Calculated properties

According to r2SCAN, for the best-conducting or the mean polarisation, Cu₄Li₉Cl₇ in Cmmm has a lowest plasmon energy for the most conductive or the average polarisation of 2.51 eV.